Compound & Case & Functional & Remark & Initial-state contribution to the O 1s binding energy shift from the average over O atoms in the defect-free film [eV] & ΔE$_{B}$(O 1s, initial state) with respect to the same site in the defect-free cell [eV] \\
\hline
amorphous In-Ga-Zn oxide (In:Ga:Zn = 1:1:2) & O atom (bonded to 1 Ga and 3 Zn; 3.92 Å from the defect) at an O vacancy holding two H (charge +2; as one H on metal and a hydroxyl; the missing O was bonded to 1 In, 1 Ga and 2 Zn; nearest metals In at 2.0 Å, Zn at 2.2 Å, Zn at 2.4 Å, Ga at 2.6 Å and Zn at 3.5 Å) & DFT-r2SCAN & not checked against measurements; a learned potential made the glass; includes a lasting rearrangement of the glass; without the cell's charged background, about 0.2 eV higher per unit of positive charge; with the core hole its sign may differ & -0.01 & 0.15 \\